optB88-vdW//rev-vdW-DF2 gives the reaction WO2Cl2(g) + 2/3 NH3(g) → W(s) + 1/3 N2(g) + O2(g) + 2 HCl(g) (remark: this method missed its lab check, putting depositions too far uphill) a reaction energy from total electronic energies of 6.43 eV, a ΔG_rxn (200 °C, each gas at 1 bar) of 5.22 eV, a ΔG_rxn (300 °C, each gas at 1 bar) of 5.01 eV and a ΔG_rxn (400 °C, each gas at 1 bar) of 4.80 eV.